DFT results

crystal; symmetry; case; functional; remark; result
PdSeS; P212121; -; optB86b-vdW; -; "density 5.90 g/cm³; energy above competing phases 33 meV/atom"
cubic SrMoF6; #225; -; r2SCAN+U; -; formation energy -3.31 eV/atom
orthorhombic KRe4As2; #65; -; r2SCAN; -; volume 20.2 Å³/atom
norbergite-type Fe3BO6; -; -; HSE06; -; "largest atomic moment 3.92 μB; magnetisation 0.00 T; lead of parallel spins over the best other order -193 meV per magnetic atom"
modified pyrochlore RbNiCrF6; #74; -; r2SCAN; -; formation energy -2.86 eV/atom
tetragonal Fe4Ni2B3; #140; -; r2SCAN; -; "largest atomic moment 2.40 μB; magnetisation 1.45 T; size of the spin polarisation at Fermi level 55 %; lead of parallel spins over the best other order 24.1 meV per magnetic atom"
rhombohedral MnTeO3; #161; -; r2SCAN+rVV10; -; "largest atomic moment 4.12 μB; magnetisation 0.00 T; lead of parallel spins over the best other order -28 meV per magnetic atom"
orthorhombic ZrCl3; #63; -; r2SCAN+rVV10; -; net magnetic moment 0.00 μB/atom
tetragonal InPO4; #82; -; r2SCAN; -; calculated least direct gap 4.46 eV
trigonal RbGd3O4F2; #164; -; r2SCAN+rVV10; -; "largest atomic moment 6.88 μB; magnetisation 0.00 T; lead of parallel spins over the best other order -2 meV per magnetic atom"
GdAl2Ge2; P-3m1; -; r2SCAN; -; formation energy -0.48 eV/atom
tetragonal NaTl2VSe4; #82; -; r2SCAN+rVV10; -; "density 5.55 g/cm³; energy above competing phases 75 meV/atom; cohesive energy 3.40 eV/atom"
monoclinic CH2Cl2·H2O; #4; -; r2SCAN+D4; -; calculated least direct gap 5.78 eV
trigonal Li5Sc2Cu5Al3; #156; -; PBE; -; formation energy -0.26 eV/atom
tetragonal BaSmCuFeO5; #99; -; r2SCAN+U; -; volume 13.1 Å³/atom
KAc2CuSe4; I-42d; -; r2SCAN+rVV10; -; volume 28.0 Å³/atom
hexagonal Na3LaO2(O2); #194; -; r2SCAN; -; volume 14.5 Å³/atom
Rb2KAlF6; I-4; -; HSE06; -; volume 17.3 Å³/atom
vacancy-ordered double perovskite Rb2ZrCl6; Fm-3m; -; HSE06; -; calculated band gap 4.84 eV
rhombohedral CaLa3CuBi4; #160; -; PBE; -; net magnetic moment 0.00 μB/atom
RbAuF4; I4/mcm; -; PBE0; -; net magnetic moment 0.00 μB/atom
V5IrBe2; P-4m2; no spin; r2SCAN; -; volume 12.1 Å³/atom
Th3U2Pd2Pt13; P4/mmm; -; r2SCAN+rVV10; -; calculated band gap 0.00 eV
tetragonal Sc2Fe; #139; -; r2SCAN; the magnetic order is undecided; net magnetic moment 0.00 μB/atom